| crystal | space group | functional | remark | ΔH_mix relative to Cd₂HgO₃ (R-3m) and Zn₂HgO₃ (R-3m) [meV per atom] |
|---|---|---|---|---|
| ZnCdHgO₃ | C2/m | DFT-PBEsol | doubtful: the cell and its end members may not have kept one structure | 32.89 |